Calculated properties

- monoclinic sodium carbonate(101) surface, top layer NaCO2, then O: r2SCAN energy of filled surface states above the top of the valence band 0.54 eV, energy of the lowest unoccupied surface state below the CBM 1.06 eV, directionally averaged tensile surface stress 0.5 N/m
- BeGeN2(100) surface (space group Pna21, #33), top layer BeGeN2, then BeGeN2: r2SCAN energy of filled surface states above the top of the valence band 0.53 eV, energy of the lowest unoccupied surface state below the CBM 1.89 eV, directionally averaged tensile surface stress -1.3 N/m
- Cs2PdBi2 (space group Cmcm), (010) surface, ending in Cs over Cs and 2 Bi: r2SCAN+rVV10 energy of filled surface states above the top of the valence band 0.12 eV, directionally averaged tensile surface stress 0.3 N/m
- tin(IV) selenite (Sn(SeO3)2) (space group P21/c, #14), (10-2) surface plane, top layer O, then O and O: r2SCAN energy of filled surface states above the top of the valence band 1.17 eV, energy of the lowest unoccupied surface state below the CBM 0.19 eV, directionally averaged tensile surface stress 1.1 N/m
- BaPd2O3(110) surface (space group I41/amd, #141), top layer half a plane of Pd, then BaO3: r2SCAN energy of filled surface states above the top of the valence band 0.14 eV, directionally averaged tensile surface stress 1.5 N/m
- RuP3(001) surface (space group P-1, #2), top layer P, then Ru: r2SCAN energy of filled surface states above the top of the valence band 0.35 eV, energy of the lowest unoccupied surface state below the CBM 0.66 eV, directionally averaged tensile surface stress 1.4 N/m
- YMoO4(010) surface (space group C2/c, #15), top layer 2 O, then Y: r2SCAN+U energy of filled surface states above the top of the valence band 0.41 eV, directionally averaged tensile surface stress 0.7 N/m
- hafnium selenite (Hf(SeO3)2) (space group P21/c, #14), (10-2) surface plane, top layer half a plane of HfSe2, then O: r2SCAN energy of filled surface states above the top of the valence band 0.61 eV, directionally averaged tensile surface stress 0.5 N/m
- MgZnO2(010) surface (space group Pna21, #33), top layer MgZnO2, then MgZnO2, pattern: 2 of 2 that end so: r2SCAN energy of filled surface states above the top of the valence band 0.19 eV, directionally averaged tensile surface stress -0.4 N/m
- euclase (BeAlSiO4(OH)), (12-1) surface plane, top layer Be (out of BeO3), then 2 O, BeH, 3 O (out of BeO3) and O: r2SCAN energy of filled surface states above the top of the valence band 1.64 eV, energy of the lowest unoccupied surface state below the CBM 1.02 eV, directionally averaged tensile surface stress 0.8 N/m
- yttrium metaphosphate (YP3O9) (space group P21/m, #11), (100) surface plane, top layer O, then 5 O: r2SCAN energy of filled surface states above the top of the valence band 0.94 eV, directionally averaged tensile surface stress 0.5 N/m
- GeAs2Se4(10-14) surface (space group R-3m, #166), top layer half a plane of Ge, then Se: r2SCAN+rVV10 energy of filled surface states above the top of the valence band 0.16 eV, directionally averaged tensile surface stress -0.5 N/m
- SrLaAgSeS2(011) surface (space group Cmcm, #63), top layer Ag, then S: r2SCAN+rVV10 energy of filled surface states above the top of the valence band 0.93 eV, directionally averaged tensile surface stress 0.2 N/m
- In(SeO3)(OH) (space group P-1), (001) surface, ending in 2 O over Se: r2SCAN energy of filled surface states above the top of the valence band 0.24 eV, directionally averaged tensile surface stress 0.1 N/m
- Ga(SO4)F (space group C2/c), (10-1) surface, ending in O over GaSO2F: r2SCAN energy of filled surface states above the top of the valence band 0.49 eV, energy of the lowest unoccupied surface state below the CBM 0.18 eV, directionally averaged tensile surface stress 0.9 N/m
- KAlAs2O7 (space group P-1), (1-10) surface, ending in 2 O over 2 O and Al: r2SCAN energy of filled surface states above the top of the valence band 0.42 eV, directionally averaged tensile surface stress 0.8 N/m
- magnesium tetraborate (MgB4O7) (space group Cmcm, #63), (210) surface plane, top layer O (out of B3O6), then BO, B2O3 (out of B3O6), Mg, BO3 (out of B3O6), BO, B3O5 (out of B3O6) and Mg: r2SCAN energy of filled surface states above the top of the valence band 1.12 eV, energy of the lowest unoccupied surface state below the CBM 1.14 eV, directionally averaged tensile surface stress 2.1 N/m
- MnSe (space group P63mc), (11-20) surface, ending in MnSe over MnSe: r2SCAN energy of filled surface states above the top of the valence band 0.10 eV, directionally averaged tensile surface stress 0.2 N/m
- 8H-zinc sulphide(21-30) surface, top layer ZnS (out of Zn3S3), then Zn2S2 (out of Zn3S3) and Zn2S2: r2SCAN energy of filled surface states above the top of the valence band 0.44 eV, directionally averaged tensile surface stress 0.1 N/m
- barium azide (Ba(N3)2) (space group P21/m, #11), (011) surface plane, top layer 4 N, then N: r2SCAN energy of filled surface states above the top of the valence band 0.38 eV, directionally averaged tensile surface stress 0.3 N/m
- SrHo2S4(001) surface (space group Pnma, #62), top layer S, then S and Sr: r2SCAN (remark: 4f levels left out) energy of filled surface states above the top of the valence band 0.11 eV, directionally averaged tensile surface stress 0.5 N/m
- Pr2Be2GeO7 (space group P-421m), (201) surface, ending in 2 O over O: r2SCAN (remark: 4f levels left out) energy of filled surface states above the top of the valence band 0.37 eV, energy of the lowest unoccupied surface state below the CBM 0.50 eV, directionally averaged tensile surface stress 1.4 N/m
- NaUP3O11(100) surface (space group P21/c, #14), top layer 2 O, then O: r2SCAN energy of filled surface states above the top of the valence band 0.62 eV, energy of the lowest unoccupied surface state below the CBM 0.64 eV, directionally averaged tensile surface stress -0.4 N/m
- Ba5Nb2O10(110) surface (space group Cmc21, #36), top layer half a plane of Ba4O2, then O: r2SCAN energy of filled surface states above the top of the valence band 0.31 eV, directionally averaged tensile surface stress 0.6 N/m